Simulation summary

crystal & system & theory & remark & result \\
\hline
CH2C(O)CHCCH(a) → CH2CCHCCH(a) + O(a) on the Mo(110) facet & - & rev-vdW-DF2 & not checked against measurements & reaction energy with each species adsorbed separately -1.34 eV \\
reaction Ru(Me-amd)2* → Ru(Me-amd)* + Me-amd* on Ru(0001) & Me-amd: N,N'-dimethylacetamidinate & optB88-vdW//rev-vdW-DF2 & this method puts whole depositions too far uphill & reaction energy with each species adsorbed separately 0.04 eV \\
amorphous SiO2 with 4.1 OH per nm² & reaction O-[C3H9Si]* + Hf(OiPr)4 → O-Hf(OiPr)3* + [C3H9Si]OiPr (Hf(OiPr)4 = tetraisopropoxohafnium) at a full inhibitor layer of (dimethylamino)trimethylsilane (bound by SiMe3(NMe2) + H* → SiC3H9* + C2H7N; 2.8 per nm²), 1.45 nm² cell & optB88-vdW//r2SCAN+rVV10 & not checked against measurements; one patch of a glass that a learned potential made; the separated products may be too high; the slab has a lower form & reaction energy from the separated reactants to the separated products -0.46 eV \\
H loss from cyclo[C(CHCH2)CHCHCHCH]* to the surface, giving cyclo[C(CHCH)CHCHCHCH]* + H*, on Rh(211) & - & rev-vdW-DF2 & not checked against measurements & reaction energy with each species adsorbed separately 0.24 eV \\
reaction AlH(CH3)2F* + RuF4* → Al(CH3)2F* + RuHF4* on the Al-terminated RuAl(100) surface & - & r2SCAN+rVV10//rev-vdW-DF2 & this method puts whole depositions too far uphill & reaction energy with each species adsorbed separately 0.62 eV \\
reaction HiPr-amd* → iPr-amd* + H* on Ni-terminated δ-Ni2Si(100) (axes b < a < c) & HiPr-amd: N,N'-diisopropylacetamidine, iPr-amd: N,N'-diisopropylacetamidinate & rev-vdW-DF2 & not checked against measurements & reaction energy with each species adsorbed separately 0.02 eV \\
bare Cu(111) slab & reaction Ru(dmbd)(CO)3 → Ru(dmbd)(CO)2* + CO* (Ru(dmbd)(CO)3 = tricarbonyl(2,3-dimethylbutadiene)ruthenium) at a full inhibitor layer of acetic acid (bound by AcOH → C2H3O2* + ½ H2; 6.7 per nm²), 1.48 nm² cell & r2SCAN+rVV10 & not checked against measurements; a product has no bond to the surface, and might desorb; a surface atom is drawn up, over an unknown barrier & reaction energy to the adsorbed products, relative to the separated reactants 1.64 eV \\
bare W(110) & reaction BuCHCH2 → C6H11* + H* (by C-H scission; BuCHCH2 = 1-hexene), 1.13 nm² cell & r2SCAN+rVV10 & not checked against measurements & reaction energy to the adsorbed products, relative to the separated reactants -2.88 eV \\
CCH2CHCCCH2CHC(a) → CCHCH2CCCHCHC(a) + H(a) on the Ir(111) facet & - & RPBE//rev-vdW-DF2 & not checked against measurements & reaction energy with each species adsorbed separately -0.25 eV \\
otherwise clean Si0.5Ge0.5(001)-2×1 & reaction H* + H* → H2(g) (recombinative desorption) at the two atoms of one dimer (Si-H and Si-H), 2.46 nm² cell & HSE06-D3(BJ)//r2SCAN+rVV10 & not checked against measurements; one random arrangement of the alloy & reaction energy with products at infinite separation 1.97 eV; pre-desorption reaction energy (to adsorbed products) 1.88 eV; product desorption energy 0.09 eV \\
fluorinated α-Al2O3(0001) with 15.3×10¹⁴ F/cm² & ligand transfer F* + SiCl4 → Cl* + SiFCl3, which hands Cl to a top Al atom (originally bonded to 3 O and 3 F; already with 1 Cl in place of as many F), 1.37 nm² cell & ωB97M-V//r2SCAN+rVV10 & not checked against measurements; a surface atom is also pulled from its site & ΔE from separated reactants to adsorbed products, prior to desorption 1.49 eV \\
otherwise H-covered Si(001)-2×1 & reaction AsH2* + H* → AsH* + H2(g) (elimination from an adsorbed fragment; the group's H leaves with the other site's H) at neighbouring atoms of two dimers in one row (Si-AsH2 and Si-H), 2.36 nm² cell & RPBE//r2SCAN+rVV10 & not checked against measurements; the path's product lies well above the lowest & pre-desorption reaction energy (to adsorbed products) 1.87 eV \\
aminated m-HfO2(001) (3.8 bridging NH2/nm², 3.8 bridging OH/nm²) & etch step HF(g) → F (on 1 Hf) + H (on 1 O) (HF splitting its H-F bond, starting over Hf and O), 1.06 nm² cell & RPBE//r2SCAN+rVV10 & not checked against measurements; the surface is metastable, as it has a lower form & reaction energy with the separated reactants as the zero of energy -0.64 eV; E_product − E_reactants for the same dissociation (reactants separated, product the lowest in energy found and possibly bonded otherwise than written) -0.75 eV \\